crystal & space group & system & functional & remark & result \\
\hline
TaH2 & Fm-3m & DFT-r2SCAN optimised crystal structure & r2SCAN + spin-orbit coupling + Boltzmann transport with a constant mean free path & the same calculation in r2SCAN missed its lab check & apparent Hall density at T = 295 K based on the magnitude of the average R_H 3.69 ×10²² cm⁻³; Hall mobility per nm of mean free path at 295 K 2.25 cm²/(V s) \\
the gas-phase dissociative electron attachment e⁻ + GeMe(OH)3 → Ge(OH)3 + CH3⁻ & - & - & PBE0-D3(BJ)//ωB97X-D3(BJ) & not checked against measurements & thermochemical reaction threshold ΔE(0 K) 3.45 eV \\
aqueous-phase [HfF3(OH)(H2O)2] & - & octahedrally coordinated, singlet spin state & B3LYP-D4/C-PCM with no outer waters & - & d_min(Hf–F) 1.980 angstrom; d_max(Hf–F) 2.008 angstrom; Hf–OH distance 1.994 angstrom; length of the Hf–O(aqua) bond 2.289 angstrom \\
gas-phase reaction PtCl2(cod) → PtCl(cod) + Cl & - & cod: 1,5-cyclooctadiene & a collision-limit estimate on PBE0-D3(BJ) & not checked against measurements & log10(k∞,max/s⁻¹) at 200 °C -21.4; log10(k∞,max/s⁻¹) at 300 °C -14.5; log10(k∞,max/s⁻¹) at 400 °C -9.7 \\
the aqueous cleavage of the Si-Si bond of Si(SiH3)2(OH)-SiH3 (a cluster model of silicon) by water & - & 6 further explicit waters, in pure water, associative path & PBE0-D3(BJ)/SMD//B3LYP-D4 & this method missed its lab check & Gibbs free energy of activation ΔG‡ at 25 °C for the greatest climb from the reactants or any previously reached minimum 87.7 kJ mol⁻¹; log10 k (Eyring, per bond, k in s⁻¹, 25 °C, pure water) -2.6 \\
HCl on fluorinated wurtzite ZnO(0001) (5.6 bridging F/nm²) & - & coverage 0.92 per nm², reacted: split into Cl (on Zn) and H (on O), 1 Cl-H bond opened & r2SCAN+rVV10 & the slab has an unscreened polarization field & non-local dispersion part of the adsorption energy -0.17 eV \\
α-cristobalite SiO2(101) with 4.9 single silanols per nm² & - & C atom (in C12H15HfS; bonded to 3 H and C; one of 2 alike) of the adsorbed product of the step O-Hf(MeCp)2(OMe)* + H2S → O-Hf(MeCp)2(SH)* + MeOH (earlier: Hf(MeCp)2Me(OMe) binds at O-H and loses Me as CH4), coverage 0.61 per nm² & HSE06 ΔSCF on r2SCAN+rVV10 geometries & not checked against measurements; the product may have lower forms & core-level C 1s binding-energy shift (relative to C bonded to 3 H and C in gaseous Hf(MeCp)2Me(OMe)) -0.12 eV \\
beta-Si3N4 & P63/m & Al on Si's site next to O on N's site, charge 0, on the N site with 3 Si at 1.73 Å, atom: Al with 3 N at 1.81 Å and 1 O at 1.89 Å, part of the defect & HSE06 ΔSCF on r2SCAN geometries & such values missed their lab check, which had only other elements & Al 2p core-level shift with respect to Al_Si in the -1 charge state 1.37 eV \\
the gas-phase dissociative electron attachment e⁻ + AlMeCl → AlMe + Cl⁻ & - & - & CCSD(T)//ωB97X-D3(BJ) & not checked against measurements & thermochemical reaction threshold ΔE(0 K) 0.02 eV \\
c-Si & - & defect pair of substitutional In and C at an interstitial site, lowest-energy configuration for each charge state & HSE06 hybrid DFT & - & ΔE_f (q = 0) at a hydrostatic volume change ΔV/V_0 = -1.5% 178 meV; ΔE_f (q = 0) at a hydrostatic volume change ΔV/V_0 = +1.5% -175 meV; change in defect formation energy at -2% biaxial strain in the (001) plane, most favorable orientation, charge state 0 -25 meV; change in defect formation energy at +2% biaxial strain in the (001) plane, most favorable orientation, charge state 0 -455 meV; E_form(ε = -1%) − E_form(ε = 0), uniaxial σ ∥ [110], q = 0, lowest-energy orientation -67 meV; E_form(ε = +1%) − E_form(ε = 0), uniaxial σ ∥ [110], q = 0, lowest-energy orientation -147 meV \\
amorphous In2O3 & - & O atom (bonded to 3 In; 1.92 Å from the defect) at interstitial H (charge -1; as a hydroxyl; nearest metals In at 2.7 Å, In at 2.8 Å, In at 2.9 Å, In at 3.0 Å and In at 3.1 Å) & HSE06 on r2SCAN geometries & such values missed their lab check; a learned potential made the glass; it may ionize in a larger cell; metals trap two of the electrons, and in HSE06 such forms are almost never as stable as charge +1 & ¹⁷O C_Q 5.07 MHz \\
Al–Cl bond cleavage in adsorbed Al(N(CH3)2)Cl to give adsorbed Al(N(CH3)2) and Cl on Al/Co-terminated CoAl(110) & - & - & r2SCAN+rVV10//rev-vdW-DF2 & this method puts whole depositions too far uphill; the slab's lower magnetic state isn't used & reaction energy for separately adsorbed reactants and products -0.14 eV \\
a shorted capacitor of wurtzite Al0.67Sc0.33N (0001) between Al(111) electrodes & - & 8 cation planes thick, ordered alloy with zigzag chains of the rarer cation, fcc Al strained to fit the film, abrupt single-domain model, with 1/3 H added for each outermost cation at its top interface & PBEsol on r2SCAN+rVV10 geometries & not checked against measurements; an electrode reconstructed & ΔΦ_Bn (mean of top and bottom interfaces, up minus down polarization) -0.21 eV; energy difference between the two polarisation directions (upward minus downward) -0.01 J m⁻² \\
amorphous In-Ga oxide (In:Ga = 1:1) & - & O atom (neighbours In at 2.05 Å (which has 6 O), In at 2.05 Å (4 O), In at 2.14 Å (7 O), Ga at 2.25 Å (5 O); 3.05 Å from the defect) at an O vacancy (charge +1; the missing O was bonded to 3 In; nearest metals In at 2.0 Å, In at 2.0 Å, In at 2.4 Å, Ga at 3.2 Å and In at 3.5 Å) & HSE06 on r2SCAN geometries & a learned potential made the glass; this form is never the stable one in HSE06 & s-orbital spin population in the atom's PAW sphere 0.007 electrons; p-orbital spin population in the atom's PAW sphere 0.050 electrons \\
monoclinic (P21/c) ZrO2 & - & clamped to the polar phase's (111) plane at +2% biaxial strain, in its own lowest orientation & DFT-LDA & not checked against measurements & ΔE vs. polar Pca21 film -15.9 meV per formula unit \\
NbI3* on Si-terminated NbSi2(10-12) & - & - & rev-vdW-DF2 & this method missed its lab check; the surface itself rearranges & E_ad (negative = bound) -5.14 eV; formation energy, ΔE_form, using solid Nb, HI gas and H2 gas as references -5.28 eV \\
gas-phase electron–GeOI collision process yielding the GeO⁺ fragment ion, a neutral I atom and 2 free electrons & - & - & r2SCAN-D4//ωB97X-D3(BJ) & not checked against measurements & thermochemical reaction threshold ΔE(0 K) 11.53 eV \\
gas-phase dissociative ionization e⁻ + Mo(OEt) → Mo + OEt⁺ (rearranged) + 2 e⁻ & - & - & B2GP-PLYP-D3(BJ)//ωB97X-D3(BJ) & not checked against measurements & thermochemical reaction threshold ΔE(0 K) 9.43 eV \\
hydroxylated monoclinic HfO2(-111), with 2.3 terminal OH and 2.3 bridging OH per nm² & - & Hf atom (in C2H6HfN; bonded to N, and to 4 O of the surface) of the adsorbed product of the step O-H* + (O)2Hf(NMe2)2* → (O)3Hf(NMe2)* + HNMe2 (earlier: Hf(NMe2)4 binds at O-H and loses NMe2 as HNMe2, then the grafted group loses NMe2 as HNMe2 to another O-H), coverage 0.76 per nm² & HSE06 ΔSCF on r2SCAN+rVV10 geometries & not checked against measurements; the product may have lower forms; less sure for a transition metal in a compound & change in hafnium 4f7/2 binding energy from Hf bound to 4 N in tetrakis(dimethylamino)hafnium gas 0.01 eV \\
gaseous CuCp(PMe3) & - & name: (cyclopentadienyl)(trimethylphosphine)copper & B2GP-PLYP-D3(BJ)//ωB97X-D3(BJ) & not checked against measurements & vertical ionization energy 7.06 eV; AIE 6.89 eV \\
reaction Ru(Me-amd)(CO)2* → Ru(Me-amd)(CO)* + CO* on Ru(10-11) & - & Me-amd: N,N'-dimethylacetamidinate & r2SCAN+rVV10//rev-vdW-DF2 & the same calculation in rev-vdW-DF2 missed its lab check & activation energy (E_a) relative to the adsorbed reactant state 0.38 eV \\
α-Al2O3 & - & Fe at the Al position, q = +2, S = 3/2, n_def = 1×10²⁰ cm⁻³, without phonon–carrier scattering, orientational average & HSE06 (partly with r2SCAN force constants) + T-matrix and Boltzmann transport & the same calculation in r2SCAN missed its lab check on dopants that give free carriers; the defect's scattering is probably a little low; leaves out scattering by the defect's spin or reorientation & relative decrease in lattice thermal conductivity κ_L at 300 K 14 %; Δ(1/κ) at 300 K 4.5 m K/kW \\
gaseous InMe2(OCH2CF3) & - & name: dimethyl(2,2,2-trifluoroethoxo)indium & binary-encounter-Bethe (BEB) theory on Hartree-Fock orbitals with an ωB97M-V threshold & not checked against measurements & total electron ionization cross section at 10 eV 0.0638 Å²; total electron ionization cross section at 12 eV 0.421 Å²; total electron ionization cross section at 15 eV 1.35 Å²; total electron ionization cross section at 20 eV 4.24 Å²; total electron ionization cross section at 30 eV 9.44 Å²; total electron ionization cross section at 50 eV 14.9 Å² \\
amorphous In-Ga-Zn oxide (In:Ga:Zn = 5:1:6) & - & Zn atom (bonded to 4 O; 3.49 Å from the defect) at an O vacancy holding one H (charge +1; as H on metal; the missing O was bonded to 3 In; nearest metals In at 2.1 Å, In at 2.3 Å, In at 2.6 Å, In at 2.9 Å and In at 3.3 Å) & HSE06 on r2SCAN geometries & such values missed their lab check; a learned potential made the glass & C_Q(⁶⁷Zn) -13.0 MHz \\
hydroxylated MgO(111), with 13.1 bridging OH per nm², after adsorbing 4.4 HF per nm² & - & 0.92 nm² cell & r2SCAN+rVV10 & a rebuilt layer, which a real surface needn't reach & E_vac(modified) − E_vac(unmodified), each relative to the potential deep in the slab 2.48 eV \\
wurtzite GaN & P63mc & interstitial Ti, net spin 1 μB at charge +3 and 2 μB at charge +2 & DD-r2SCAN & such values missed their lab check & E(q = +3, R_eq of q = +2) − E(q = +3, R_eq of q = +3) 0.83 eV; E(q = +2, R_eq of q = +3) − E(q = +2, R_eq of q = +2) 1.09 eV \\
HF surface species on an MoSi2(112) slab (tetragonal, Si-terminated) & - & - & rev-vdW-DF2 & - & ΔE_ZPE upon adsorption 0.03 eV; net QTAIM charge on the adsorbate -0.09 e; work function shift on adsorption at 1 adsorbate per 1.24 nm² 0.38 eV; ω_max of the adsorbate (harmonic) 3531 cm^-1 \\
rutile GeO2 & P4_2/mnm & defect pair of an O monovacancy and an O monovacancy, lowest-energy configuration for each charge state & HSE06 hybrid DFT & not checked against measurements & relaxation volume ΔV_rel of the 0 charge state 2.6 Å^3; slope of the defect formation energy versus biaxial strain in the (001) plane (tensile positive) for charge state 0 -121 meV/%; dE_f/dε (uniaxial stress ∥ [100], tensile ε > 0, q = 0) -33 meV/% \\
O_i in the W(110)/a-Al2O3/W(110) stack with 6.2 excess O per nm² & - & 1.4 Å from the terminating plane of the electrode at interface 1, density per area 8.8×10¹³ cm⁻² & HSE06 hybrid DFT & one site in one model; only its sign was checked against measurements & ΔSBH for electrons (positive = increase in effective work function) 0.21 eV \\
pristine TiN (100) facet & - & C atom (bonded to H, 2 C and Ru; one of 4 alike) of intact adsorbed tricarbonyl(1,3-cyclohexadiene)ruthenium, surface concentration Γ = 0.86 nm⁻² & r2SCAN on r2SCAN+rVV10 geometries & the hole is probably overscreened in this small cell; a charge-transfer final state, so the main line may lie higher & net Bader charge of the core-ionized carbon atom, core-hole charge included -1.16 e; Bader electron gain ΔN of the adsorbate in response to core ionization (overestimates the transferred charge) 0.75 \\
vacuum-separated Hf0.5Zr0.5O2 (110) slab containing 8 cation planes and constructed from the tetragonal structure (space group P42/nmc) & - & indices in the a, b, c = 3.6, 3.6, 5.2 Å setting, Hf/Zr alternating plane by plane, after adsorption of 2 H2O per side per 26 Å² cell & LDA on r2SCAN+rVV10 geometries & the same calculation in r2SCAN+rVV10 missed its lab check; it may have no barrier to the lower form; only metastable & γ_surf (mean of both faces, relative to the crystal and free H2O at 0 K) -0.7 J m⁻²; ΔE_ads per H2O vs. the bare slab (exothermic if negative) -2.238 eV \\
rock-salt ScSb & Fm-3m & DFT-r2SCAN optimised crystal structure & DFT (PBEsol) & without dispersion, so weakly bound layers or chains may lie too far apart & average carrier speed at the Fermi level 6.78 ×10⁵ m/s \\